Simulation summary

α-cristobalite SiO2(101) surface with 4.9 single silanol groups per nm², C atom (bonded to 2 H, O and C; one of 4 alike) of intact adsorbed Ti(OEt)4, coverage 0.61 × 10¹⁴ cm⁻² | HSE06 ΔSCF on r2SCAN+rVV10 geometries (remark: not checked against measurements) | core-level C 1s binding-energy shift (relative to C bonded to 2 H, O and C in gaseous Ti(OEt)4) -0.47 eV